DFT results

Crystal; Space group; System; Functional; Remark; Defect formation enthalpy ΔHf [eV]
Ti12InSn3; Pmmm; neutral V_Sn center (site 1 of 2), 32-atom supercell, referenced to the pure elements; r2SCAN+SOC; -; 4.50
WMoRuIr; Pmmm; neutral V_Ir center, 32-atom supercell, referenced to the pure elements; DFT (r2SCAN); -; 3.78
Sr2MgPt4Ga3; P-4m2; neutral Ga vacancy (8-fold site), 40-atom cell, from the pure elements; DFT (PBEsol); -; 1.90
Ca2RhIn8; P4/mmm; neutral V_In center (site 2 of 3), 33-atom supercell, referenced to the pure elements; DFT (LDA); doubtful: it includes the strain energy of another functional's geometry; 1.22
La3Pd2Ag; R-3c; neutral La-on-Ag antisite, 24-atom cell, from the pure elements; DFT (r2SCAN); -; 1.01
K3Au3As2; R-3m; neutral Au_As center, 32-atom supercell, referenced to the pure elements; DFT (r2SCAN); -; 1.74
Sc3Zn2Ga; P4/mmm; neutral H interstitial, 24-atom cell, from the pure elements; WC; doubtful: it includes the strain energy of another functional's geometry; -0.51
Sc3In2AlN6; P-3m1; neutral Al_Sc center (site 1 of 2), 36-atom supercell, referenced to the pure elements; SevenNet-0 (machine-learned potential); -; 1.91